Calculated properties

Compound, System, Functional, Remark, "Core-level Pd 3d5/2 binding energy (from the Fermi level, calibrated to one measured line) [eV]", Core-level Pd 3d5/2 binding-energy shift (relative to the substrate's own line) [eV]
Pd(111) (clean surface), "surface Pd atom (bonded to 9 Pd, and to Si of the adsorbate; level with the adsorbate-free surface's top heavy atom) beside reacted SiH4 (split into SiH (on Pd) and 3 × H (on Pd)), coverage 0.95 per nm²", PBEsol ΔSCF on r2SCAN+rVV10 geometries, "its lab check passed, but had no case like this; other products may be lower", 335.78, 0.69